crystal  symmetry  theory  result
FePt12Ga3  P4/mmm, no. 123  r2SCAN  density of states at the Fermi level 0.63 per eV per atom
CaMg4Au  Pmma, no. 51  r2SCAN  11 component of the elastic stiffness tensor in Voigt notation 59.4 GPa; 12 component of the elastic stiffness tensor in Voigt notation 37.4 GPa; 13 component of the elastic stiffness tensor in Voigt notation 28.4 GPa; 22 component of the elastic stiffness tensor in Voigt notation 57.7 GPa; 23 component of the elastic stiffness tensor in Voigt notation 33.2 GPa; 33 component of the elastic stiffness tensor in Voigt notation 68.6 GPa
Zr5CoPt2  Pbam, no. 55  r2SCAN  number of electrons in occupied 4d states per Zr atom 3.1; normalized first moment of the occupied Zr 4d projected density of states about E_F -2.09 eV; number of electrons in occupied 3d states per Co atom 7.9; normalized first moment of the occupied Co 3d projected density of states about E_F -2.47 eV; number of electrons in occupied 5d states per Pt atom 8.8; normalized first moment of the occupied Pt 5d projected density of states about E_F -4.09 eV
SrAg8Al4  I4/mmm, no. 139  r2SCAN  imaginary part of the interband dielectric function at 0.5 eV 89; imaginary part of the interband dielectric function at 0.75 eV 51; imaginary part of the interband dielectric function at 1 eV 38; imaginary part of the interband dielectric function at 1.25 eV 36; imaginary part of the interband dielectric function at 1.5 eV 27; imaginary part of the interband dielectric function at 2 eV 16
BaZnSi  P-6m2, no. 187  r2SCAN  λ at the reflectance dip 560 nm; reflectance at the local minimum of the reflection spectrum 32 %
RuBr2Cl2  Cmmm, no. 65  r2SCAN+rVV10  hole eff. mass (c direction) 0.67 mₑ; hole eff. mass (b direction) 7.2 mₑ; hole effective mass along the a axis 7.8 mₑ
AlS  Imm2, no. 44  r2SCAN  distance between the nearest aluminum and sulfur atoms 2.30 angstrom
AcRuPN  P4/nmm  r2SCAN  total DOS at the Fermi energy calculated with SOC 0.26 per eV per atom